At the DFT-PBEsol level, Nb3ZnMg2 (P4/mmm) shows a density of states within about 0.4 eV of the Fermi level of 0.711 states/eV per atom. According to DFT-r2SCAN, rhombohedral Pt3Sc2Mg2 (R-3m) has a density of states within about 0.4 eV of the Fermi level of 0.463 states/eV per atom. According to DFT-HSE06, monoclinic Al6In3BC2 (C2/m) has a density of states within about 0.4 eV of the Fermi level of 0.195 states/eV per atom. At the DFT-r2SCAN level, the point defect Bi_{Sc} (6-fold site) in rhombohedral Sc7CBr12 (R3) (with 7.14% bismuth) (remark: doubtful: a missing or small moment may come from starting with too little spin, or none) shows a density of states within about 0.4 eV of the Fermi level of 0.391 states/eV per atom. At the r2SCAN+SOC level, the point defect Ti_{Mo} in tetragonal Mo2Nb3 (I4/mmm) (1 in every 10 substituted) shows a density of states within about 0.4 eV of the Fermi level of 0.902 states/eV per atom. At the HSEsol level, Ti4AgC3 (P63/mmc) shows a density of states within about 0.4 eV of the Fermi level of 0.320 states/eV per atom, a shear modulus (Hill average) of 98.42 GPa, a Young's modulus (Hill average) of 251.0 GPa, an elastic constant C11 of 416.6 GPa, an elastic constant C12 of 114.8 GPa and an elastic constant C13 of 74.20 GPa. At the DFT-PBEsol level, orthorhombic NbScAs (Fmmm) shows a density of states within about 0.4 eV of the Fermi level of 0.658 states/eV per atom. According to rSCAN, rhombohedral Sn3Ge11 (R3m) has a density of states within about 0.4 eV of the Fermi level of 0.046 states/eV per atom. At the DFT-r2SCAN level, the neutral point defect Ni_{Rh} in cubic NiRhNb6 (Pm-3) (32 atoms/cell) shows a density of states within about 0.4 eV of the Fermi level of 0.958 states/eV per atom. At the BEEF-vdW level, the neutral point defect V_{Zr} in orthorhombic SnZnAgZr (Pmmm) (32 atoms/cell) shows a density of states within about 0.4 eV of the Fermi level of 0.449 states/eV per atom. According to r2SCAN+D3(BJ)-ATM, Zr4AsSe2S3 (C2/m) has a density of states within about 0.4 eV of the Fermi level of 0.407 states/eV per atom. According to DFT-HSE06, tetragonal Nb5SiAs2 (I4/mcm) has a density of states within about 0.4 eV of the Fermi level of 0.421 states/eV per atom. According to HSE06+D3(BJ), the point defect Cd_{Hf} in 1T-hafnium ditelluride (1 in every 9 substituted) has a density of states within about 0.4 eV of the Fermi level of 0.230 states/eV per atom. According to rVV10, the point defect Sb_{Se} (site 1 of 4) in trigonal MoTaS2Se2 (P3m1) (1 in every 12 substituted) has a density of states within about 0.4 eV of the Fermi level of 0.545 states/eV per atom. At the r2SCAN+SOC level, the point defect Sn_{Mg} (site 4 of 4) in rhombohedral Mg8SrBa3 (R3m) (1 in every 32 substituted) shows a density of states within about 0.4 eV of the Fermi level of 0.785 states/eV per atom. According to rVV10, the neutral point defect S_{Mo} (next to 5 S and 1 Se) in monoclinic Mo3TiS7Se (Pm) (24 atoms/cell) has a density of states within about 0.4 eV of the Fermi level of 0.467 states/eV per atom. According to DFT-PBEsol, tetragonal PdPt9Hf2 (P4/mmm) (remark: doubtful) has a density of states within about 0.4 eV of the Fermi level of 0.823 states/eV per atom. At the DFT-HSE06 level, the neutral point defect V_{Pb} in trigonal Pb2ScBa3O9 (P-3m1) (30 atoms/cell) (remark: doubtful: the cell, or its vacuum, may be too small for this result) shows a density of states within about 0.4 eV of the Fermi level of 0.196 states/eV per atom. According to DFT-PBEsol, the point defect Ag_{Pt} in rhombohedral PtFrF6 (R-3m) (1 in every 4 substituted) has a density of states within about 0.4 eV of the Fermi level of 0.773 states/eV per atom. According to DFT-HSE06, a neutral Sc vacancy (8-fold site) in Sc4Pt3Ga (R-3m) (32-atom cell) has a density of states within about 0.4 eV of the Fermi level of 0.452 states/eV per atom. According to DFT-PBEsol, Se substituting for As (site 1 of 2) in MgHfAs2 (R3m) (1 in 32) has a density of states within about 0.4 eV of the Fermi level of 0.266 states/eV per atom. At the r2SCAN+rVV10 level, the point defect Cu_{Ni} in cubic Ni4TiHf (F-43m) (1 in every 16 substituted) shows a density of states within about 0.4 eV of the Fermi level of 0.977 states/eV per atom. At the r2SCAN+SOC level, the neutral point defect V_{Ti} (site 3 of 4) in trigonal Ti4ZrHfN6 (P3m1) (48 atoms/cell) shows a density of states within about 0.4 eV of the Fermi level of 0.354 states/eV per atom. According to DFT-HSE06, the neutral point defect V_{Cu} in tetragonal CuRhZrSi2 (I-4m2) (25 atoms/cell) has a density of states within about 0.4 eV of the Fermi level of 0.375 states/eV per atom. At the DFT-PBEsol level, NbNiGe (I4/mmm) shows a density of states within about 0.4 eV of the Fermi level of 0.630 states/eV per atom. At the DFT-PBEsol level, the neutral point defect Si_{i} in orthorhombic PdSi2P3 (Imm2) (30 atoms/cell) (remark: doubtful: the average over energy may be far from the value at the Fermi level itself, and can even change the other way) shows a density of states within about 0.4 eV of the Fermi level of 0.170 states/eV per atom. According to DFT-HSE06, the point defect Pd_{Pt} (site 1 of 2) in tetragonal Pt3Nb (I4/mmm) (with 6.67% palladium) has a density of states within about 0.4 eV of the Fermi level of 0.356 states/eV per atom. According to HSEsol, the neutral point defect V_{Si} in orthorhombic RhMgSi2 (Cmcm) (32 atoms/cell) has a density of states within about 0.4 eV of the Fermi level of 0.232 states/eV per atom. At the DFT-r2SCAN level, the neutral point defect V_{As} in tetragonal UAsS (I4/mmm) (30 atoms/cell) shows a density of states within about 0.4 eV of the Fermi level of 0.800 states/eV per atom, a spin polarisation near the Fermi level of 79.61 % and a largest spin moment on one atom of 2.372 μB. At the DFT-HSE06 level, orthorhombic In3Se2S2 (Imma) shows a density of states within about 0.4 eV of the Fermi level of 0.274 states/eV per atom. At the DFT-HSE06 level, cubic AlNi4U (F-43m) shows a density of states within about 0.4 eV of the Fermi level of 0.694 states/eV per atom. At the r2SCAN+SOC level, Cu4In3Bi (Pmm2) shows a density of states within about 0.4 eV of the Fermi level of 0.365 states/eV per atom.